According to DFT (r2SCAN), YZr3Al8 in P3m1 has an absorption cross section per unit volume of a small sphere in water from 400 to 700 nm of 11 μm²/μm³ and an absorption cross section per unit volume of a small sphere in water from 700 to 1350 nm of 4.1 μm²/μm³. According to DFT (r2SCAN), Ni8Al2Si in C2/m has an absorption cross section per unit volume of a small sphere in water from 400 to 700 nm of 22 μm²/μm³ and an absorption cross section per unit volume of a small sphere in water from 700 to 1350 nm of 4.6 μm²/μm³. At the DFT (r2SCAN) level, YNi3ZnAl in P2/m shows an absorption cross section per unit volume of a small sphere in water from 400 to 700 nm of 23 μm²/μm³ and an absorption cross section per unit volume of a small sphere in water from 700 to 1350 nm of 5.4 μm²/μm³. According to DFT (r2SCAN), Ba2Pd2Sn in Immm has an absorption cross section per unit volume of a small sphere in water from 400 to 700 nm of 24 μm²/μm³ and an absorption cross section per unit volume of a small sphere in water from 700 to 1350 nm of 7.3 μm²/μm³. At the DFT (r2SCAN) level, SrRhPtGe2 in P4/nmm shows an absorption cross section per unit volume of a small sphere in water from 400 to 700 nm of 24 μm²/μm³ and an absorption cross section per unit volume of a small sphere in water from 700 to 1350 nm of 4.9 μm²/μm³. At the DFT (r2SCAN) level, Ta6CN in P-31c shows an absorption cross section per unit volume of a small sphere in water from 400 to 700 nm of 11 μm²/μm³ and an absorption cross section per unit volume of a small sphere in water from 700 to 1350 nm of 4.6 μm²/μm³. According to DFT (r2SCAN), Cu2ZrSi in Cmcm has an absorption cross section per unit volume of a small sphere in water from 400 to 700 nm of 14 μm²/μm³ and an absorption cross section per unit volume of a small sphere in water from 700 to 1350 nm of 4.2 μm²/μm³. According to DFT (r2SCAN), Cr4SnGeN2 in P-6m2 has an absorption cross section per unit volume of a small sphere in water from 400 to 700 nm of 12 μm²/μm³ and an absorption cross section per unit volume of a small sphere in water from 700 to 1350 nm of 4.3 μm²/μm³. At the DFT (r2SCAN) level, LaCo6Si6 in P6/mmm shows an absorption cross section per unit volume of a small sphere in water from 400 to 700 nm of 13 μm²/μm³ and an absorption cross section per unit volume of a small sphere in water from 700 to 1350 nm of 5.3 μm²/μm³. According to DFT (r2SCAN), La2ZrRh4As3 in P-4m2 has an absorption cross section per unit volume of a small sphere in water from 400 to 700 nm of 11 μm²/μm³ and an absorption cross section per unit volume of a small sphere in water from 700 to 1350 nm of 4.7 μm²/μm³. At the DFT (r2SCAN) level, PdCuAu2 in P4/mmm shows an absorption cross section per unit volume of a small sphere in water from 400 to 700 nm of 23 μm²/μm³ and an absorption cross section per unit volume of a small sphere in water from 700 to 1350 nm of 4.2 μm²/μm³. At the DFT (r2SCAN) level, ScMnPdPt in F-43m shows an absorption cross section per unit volume of a small sphere in water from 400 to 700 nm of 26 μm²/μm³ and an absorption cross section per unit volume of a small sphere in water from 700 to 1350 nm of 5.9 μm²/μm³.